r²SCAN predicts that TlMg$_{6}$Zn$_{7}$Te$_{7}$Se$_{7}$ (R3) has a calculated density of 4.74 g/cm^3, an E$_{hull}$ (compound itself excluded from the hull) of 60 meV per atom and an energy of cohesion of 2.90 eV per atom.